The (011) surface of KNb8O14 in P2/m was studied in the study of adsorption in HSE06 (starting from r2SCAN's structures), where its energy of adsorption of CO from the Heyd–Scuseria–Ernzerhof (HSE06) functional equals -0.93 eV.
Within r2SCAN, La15Pt44B16 in I4/mmm is found to have a formation energy per atom of -0.9 eV per atom.
Within r2SCAN+U, Ni3CoO4 in Cmmm, #65 is found to have a maximum local magnetic moment of 2.58 μ_B, a μ_0M of 0.16 T and an energy change from FM to the most stable non-FM ordering of -98 meV per magnetic atom.
the Pt2HfIn(111) surface in Fm-3m, #225 was studied in PBEsol (remark: perhaps lowered by a distortion), where its surface energy γ equals 1.4 J m⁻².
Within r2SCAN, Sr2Pb3O8 in C2/m is found to have a volume of 16 Å³ per atom.
Within r2SCAN, Ti3TaC4 in Pm-3m, #221 is found to have a calculated energy band gap of 0.0 eV.
Ca2Ge in P-62m was studied in HSE06, where its calculated energy band gap equals 0.3 eV.
The point defect H_i in B8SbAs7 in F-43m, #216 was studied in r2SCAN, against HSE06's band edges, where its donor energy level below the bottom of the conduction band equals 1.22 eV, its acceptor level position above E_v equals 0.89 eV, its deepest defect energy level (above the VBM or below the CBM, whichever is closer) equals 0.78 eV and its formation energy of interstitial H⁺ with the Fermi level at the valence band maximum equals 2.29 eV.
LiNbO2F2 in P21/c was studied in r2SCAN+rVV10, where its calculated energy band gap equals 4.0 eV.
Sc2Ti6N7 in P4332 was studied in r2SCAN, where its volume equals 11 Å³ per atom.
Li2PrGe2 in I4/mmm was studied in r2SCAN, where its rigidity modulus equals 43 GPa and its E equals 100 GPa.
Within r2SCAN+U, Mg2Fe3RhO8 in R-3m, #166 is found to have a rigidity modulus of 66 GPa and an E of 176 GPa.